Simulation summary

r2SCAN gives CsPd2F5 (Imma) a centroid of the Cs-projected phonon DOS of 60 cm^-1, a centroid of the Pd-projected phonon DOS of 174 cm^-1 and a centroid of the F-projected phonon DOS of 279 cm^-1.
r2SCAN predicts that half-Heusler VFeSb has an average phonon frequency of 195 cm^-1, a ΘD from the first moment of the phonon DOS of 374 K, a widest phononic band gap of 22 cm^-1, a vibrational zero-point energy of 36.2 meV/atom and a cV(298 K) of 0.302 kJ/(kg K).
r2SCAN gives SrPdGa3 (Cmcm) a centroid of the Sr-projected phonon DOS of 118 cm^-1, a centroid of the Pd-projected phonon DOS of 119 cm^-1 and a centroid of the Ga-projected phonon DOS of 140 cm^-1.
r2SCAN gives calcium indium sulfide (CaIn2S4) (Cccm) a centroid of the Ca-projected phonon DOS of 129 cm^-1, a centroid of the In-projected phonon DOS of 124 cm^-1 and a centroid of the S-projected phonon DOS of 230 cm^-1.
r2SCAN predicts that Cs2NaTlF6 (Fm-3m) has a centroid of the Cs-projected phonon DOS of 68 cm^-1, a centroid of the Na-projected phonon DOS of 192 cm^-1, a centroid of the Tl-projected phonon DOS of 119 cm^-1 and a centroid of the F-projected phonon DOS of 220 cm^-1.
r²SCAN+rVV10 predicts that ikunolite (Bi4S3) (R-3m) has an average phonon frequency of 117 cm^-1, a ΘD from the first moment of the phonon DOS of 225 K, a widest phononic band gap of 0 cm^-1, a vibrational zero-point energy of 21.8 meV/atom and a cV(298 K) of 0.181 kJ/(kg K).
r2SCAN gives ordered Ba0.25Ca0.75F2 (Pm-3m) a centroid of the Ba-projected phonon DOS of 128 cm^-1, a centroid of the Ca-projected phonon DOS of 206 cm^-1 and a centroid of the F-projected phonon DOS of 250 cm^-1.
r²SCAN+rVV10 gives ZrCl3 (C2/m) a centroid of the Zr-projected phonon DOS of 180 cm^-1 and a centroid of the Cl-projected phonon DOS of 188 cm^-1.
r²SCAN+rVV10 gives Cs2Y2PaSe6 (C2/m) a centroid of the Cs-projected phonon DOS of 58 cm^-1, a centroid of the Y-projected phonon DOS of 142 cm^-1, a centroid of the Pa-projected phonon DOS of 102 cm^-1 and a centroid of the Se-projected phonon DOS of 131 cm^-1.
r2SCAN predicts that B19 VPt has a centroid of the V-projected phonon DOS of 222 cm^-1 and a centroid of the Pt-projected phonon DOS of 130 cm^-1.
r2SCAN predicts that pyrite-type nickel diphosphide has an average phonon frequency of 310 cm^-1, a ΘD from the first moment of the phonon DOS of 595 K, a widest phononic band gap of 78 cm^-1, a vibrational zero-point energy of 57.7 meV/atom and a cV(298 K) of 0.511 kJ/(kg K).
r2SCAN predicts that Ca2MgTeO6 (P21/c) has a centroid of the Ca-projected phonon DOS of 215 cm^-1, a centroid of the Mg-projected phonon DOS of 322 cm^-1, a centroid of the Te-projected phonon DOS of 269 cm^-1 and a centroid of the O-projected phonon DOS of 443 cm^-1.
r²SCAN+rVV10 gives SnPO3F (P21/c) a centroid of the Sn-projected phonon DOS of 119 cm^-1, a centroid of the P-projected phonon DOS of 639 cm^-1, a centroid of the O-projected phonon DOS of 499 cm^-1 and a centroid of the F-projected phonon DOS of 359 cm^-1.
r2SCAN predicts that Ba2Ru7O18 (P-1) has a centroid of the Ba-projected phonon DOS of 90 cm^-1, a centroid of the Ru-projected phonon DOS of 250 cm^-1 and a centroid of the O-projected phonon DOS of 442 cm^-1.
r2SCAN gives SrGe2F6 (C2/c) a centroid of the Sr-projected phonon DOS of 129 cm^-1, a centroid of the Ge-projected phonon DOS of 178 cm^-1 and a centroid of the F-projected phonon DOS of 257 cm^-1.
r2SCAN predicts that Gd2ReO5 (P4/n) has a centroid of the Gd-projected phonon DOS of 131 cm^-1, a centroid of the Re-projected phonon DOS of 201 cm^-1 and a centroid of the O-projected phonon DOS of 419 cm^-1.